[MS2] wurtzite CdSe (P63mc): computed bandgap = 1.00 eV; vs experimental value: band gap = 1.74 eV (α, 298 K)
[DFT-PBE] rhombohedral Li4Fe3CoO8 (R-3m, no. 166), +1% uniaxial strain along [0001], other dimensions held: DOS near EF (about ±0.4 eV) = 0.534 states/eV per atom, spin polarisation near the Fermi level = 1.17 %, highest spin moment of any atom = 3.732 μB